Computed values

r2SCAN meta-GGA run on β-Ga2O3, Ge replacing Ga neighboring F replacing O, charge state 0, O site with 3 Ga neighbours at 1.84–1.94 Å and Ga site with 4 O neighbours at 1.84–1.87 Å (remark: such values missed their lab check, which had only other elements) finished: initial-state Ga 2p binding-energy shift from the perfect crystal (one atom 1.9 Å from the defect's centre) = 0.14 eV, initial-state Ga 2p binding-energy shift from the perfect crystal (one atom 2.7 Å from the defect's centre) = 0.18 eV, initial-state Ga 2p binding-energy shift from the perfect crystal (one atom 3.4 Å from the defect's centre) = 0.20 eV, initial-state Ga 2p binding-energy shift from the perfect crystal (one atom 3.7 Å from the defect's centre) = -0.01 eV, initial-state Ga 2p binding-energy shift from the perfect crystal (one atom 4.2 Å from the defect's centre) = 0.01 eV
r2SCAN meta-GGA run on GaN, Li replacing Ga neighboring As replacing N, q = -2 (remark: such values missed their lab check, which had only other elements) finished: initial-state Ga 2p binding-energy shift from the perfect crystal (one atom 2.9 Å from the defect's centre) = -0.77 eV, initial-state Ga 2p binding-energy shift from the perfect crystal (mean over 2 atoms 3.0 Å from the defect's centre) = -0.78 eV, initial-state Ga 2p binding-energy shift from the perfect crystal (mean over 4 atoms 3.2 Å from the defect's centre) = -0.94 eV, initial-state Ga 2p binding-energy shift from the perfect crystal (mean over 3 atoms 3.6 Å from the defect's centre) = -0.93 eV